Calculated properties

antipolar orthorhombic (Pbca) Hf0.5Zr0.5O2 doped with 6.25 cat.% Sc, charge-compensated by oxygen vacancies on 1.56% of the O sites, no applied stress, one SQS realization with cell contents Hf15Zr15Sc2O63 | LDA (remark: not checked against measurements) | energy relative to the polar Pca21 phase: -12.8 meV per formula unit
zinc-doped o-Hf0.5Zr0.5O2 (Pbcn), dopant content 3.12% of cation sites, compensating oxygen-vacancy content 1.56% of oxygen sites, no applied stress, one SQS realization with cell contents Zr16Hf15ZnO63 | HSE06 on r2SCAN+rVV10 geometries (remark: not checked against measurements) | energy relative to the polar Pca21 phase: 38.9 meV per formula unit
monoclinic (P21/c) HfO2 with Ca on 9.38% of the cation sites and compensating vacancies on 4.69% of the O sites, stress-free, one quasi-random Hf29Ca3O61 cell | HSE06 on r2SCAN+rVV10 geometries (remark: not checked against measurements; the polar phase is strongly distorted; a more distorted form of the stress-free polar phase is lower) | energy relative to the polar Pca21 phase: -28.6 meV per formula unit
tetragonal (P42/nmc) ZrO2 with La on 12.5% of the cation sites and compensating vacancies on 3.12% of the O sites, with the dopants filling adjacent cation planes in turn, normal to the polar phase's a axis, Zr28La4O62 cell at its equilibrium lattice parameters | HSE06 on r2SCAN+rVV10 geometries (remark: the same calculation in r2SCAN+rVV10 missed its lab check; a more distorted form of the stress-free polar phase is lower; the tetragonal cell is distorted, and is tetragonal only on average) | energy relative to the polar Pca21 phase: -49.3 meV per formula unit
HfO2:Al (monoclinic P21/c, 12.5 cat.% Al, compensating V_O at 3.12% of O sites, dopants sequentially filling adjacent cation planes ⊥ polar-phase c axis), Hf28Al4O62 cell at its equilibrium lattice parameters | HSE06 on r2SCAN+rVV10 geometries (remark: not checked against measurements) | energy relative to the polar Pca21 phase: -49.8 meV per formula unit
t-phase HfO2 (space group P42/nmc) with 50 cation% Zr, no applied stress, one SQS realization with cell contents Hf16Zr16O64 | r²SCAN (remark: the same calculation in r2SCAN+rVV10 missed its lab check) | energy relative to the polar Pca21 phase: 56.3 meV per formula unit
lutetium and niobium co-doped ZrO2, antipolar orthorhombic phase (Pbca), at 6.25% and 6.25% of cation sites, respectively, no applied stress, one SQS realization with cell contents Zr28Lu2Nb2O64 | r²SCAN (remark: not checked against measurements) | energy relative to the polar Pca21 phase: -8.9 meV per formula unit
antipolar orthorhombic (Pbca) HfO2 with Lu on 18.8% of the cation sites and compensating vacancies on 4.69% of the O sites, stress-free, one quasi-random Hf26Lu6O61 cell | PBEsol (remark: not checked against measurements; the polar phase is strongly distorted; a more distorted form of the stress-free polar phase is lower) | energy relative to the polar Pca21 phase: -23.6 meV per formula unit